{"compound": "Au₄PtSc₅ (1 1 0)", "space_group": "P4/mmm", "system": "7.1 Å thick layer", "method": "HSE", "calculated E_gap [eV]": 0.00}
{"compound": "Zn₃AsBr₂I", "space_group": "Pm", "system": "neutral point defect V_{Br} (3-fold site), 28-atom supercell, referenced to the pure elements", "method": "PET-MAD-S 1.6 (machine-learned potential)", "defect formation energy [eV]": 3.15}
{"compound": "SnGaMg₁₄", "space_group": "P6̄m2", "system": "neutral point defect V_{Mg} (next to 1 Ga, 10 Mg and 1 Sn), 32-atom supercell", "method": "MS-PBEl", "density of states N(E) averaged over approximately E_F ± 0.4 eV [states/eV per atom]": 0.409}
{"compound": "Ni₇Co", "space_group": "P6̄m2", "system": "neutral point defect Bᵢ, 24-atom supercell", "method": "AM05", "density of states N(E) averaged over approximately E_F ± 0.4 eV [states/eV per atom]": 1.461, "electron spin polarization in an energy window around E_F [%]": -63.65, "net magnetic moment of the simulation cell (spin only) [Bohr magnetons]": 16.02, "max. atomic spin moment m_s [Bohr magnetons]": 1.706}
{"compound": "TlRuSr₂O₆", "space_group": "C2/m", "system": "point defect Ba_{Sr}, 1/6 substitution", "method": "GGA-PBEsol", "remark": "not the ground state; doubtful: the moment doesn't fit the electron count, so bands are partly filled on this k-mesh", "density of states N(E) averaged over approximately E_F ± 0.4 eV [states/eV per atom]": 0.230, "electron spin polarization in an energy window around E_F [%]": 64.11, "net magnetic moment of the simulation cell (spin only) [Bohr magnetons]": 8.838, "max. atomic spin moment m_s [Bohr magnetons]": 1.584}
{"compound": "D022 TiAl3", "space_group": "I4/mmm", "system": "Hg substituting for Al (site 1 of 2), 1 in 27", "method": "GGA-PBEsol", "density of states N(E) averaged over approximately E_F ± 0.4 eV [states/eV per atom]": 0.492}
{"compound": "WNbS₂Se₂", "space_group": "Cm", "method": "LDA", "density of states N(E) averaged over approximately E_F ± 0.4 eV [states/eV per atom]": 0.446}
{"compound": "W₂C (112̄0)", "space_group": "P3̄1m", "system": "7.8 Å thick layer", "method": "MACE-MPA-0 (machine-learned potential)", "surface energy per unit area [J/m²]": 3.70}